Calculated properties

With DFT-HSE06, we obtain for the magnesium silver tin selenide MgAg2SnSe4 [P-42m] (uniaxial strain ∥ [001]: -3%) a theoretical bandgap energy of 1.0 eV.
Calculations on KTl2NbSe4 [I-42m] with AM05 yield a theoretical bandgap energy of 1.8 eV.
Calculations on YInO2S [P4mm] with optB88-vdW yield an average volume per atom of 18 A^3/atom.
With DFT-PBEsol, we obtain for Cu2GaAlOSe3 [P1] (remark: without LO-TO splitting) a highest-frequency Γ mode without LO–TO splitting of 639 cm-1.
With WC, we obtain for the yttrium copper tin sulfide YCuSnS3 [Ama2] a theoretical direct gap Eg,dir of 1.513 eV.
With PET-OMat-S+D3(BJ) (machine-learned potential), we obtain for Bi3ScS3Te3 [Pm] an average volume per atom of 28 A^3/atom.
With DFT-PBEsol, we obtain for NbAl2C2 [R-3m] a bulk modulus B0 of 176 GPa.
Calculations on the tantalum tungsten silicide Ta2WSi6 [C222] with DFT-r2SCAN yield a density of states N(E) averaged over approximately EF ± 0.2 eV of 0.267 states/eV per atom.
With DFT-HSE06, we obtain for Sn3Ge5 [P-4m2] (+1.5% biaxial strain in the (110) plane) an average volume per atom of 28 A^3/atom.
With PET-MAD-S 1.6 (machine-learned potential), we obtain for zinc-blende InP [F-43m] (-2.25% biaxial strain in the (110) plane, other dimensions held) a strain energy of 12.78 meV atom⁻¹ and an average in-plane stress (tensile positive) of -3.730 GPa.
Calculations on MgIn3 [Fmmm] with vdW-DF2 yield an average volume per atom of 30 A^3/atom.
With DFT (LDA), we obtain for the tantalum titanium nitride TaTiN2 [Cmc21] a density of states N(E) averaged over approximately EF ± 0.2 eV of 0.579 states/eV per atom.
With DFT-r2SCAN, we obtain for Zr2MgAl intermetallic [Cmmm] (remark: doubtful) a mean Fermi speed of 3.190 10⁵ m/s.
With DFT-PBEsol, we obtain for the potassium thallium sulfide KTlS [P3m1] a theoretical direct gap Eg,dir of 1.624 eV.
Calculations on HfSn4S3Se7 [P3m1] with rVV10 yield a Hill-averaged shear modulus GH of 19.05 GPa, a modulus of elasticity (Hill average) of 48.43 GPa, a stiffness matrix element C11 of 101.8 GPa, a stiffness matrix element C12 of 29.03 GPa and a stiffness matrix element C13 of 17.07 GPa.
With DFT-PBEsol, we obtain for the lithium scandium carbide LiScC [F-43m] (uniaxial strain ∥ [111]: +1%) (remark: doubtful) a static dielectric constant ε0 of 19.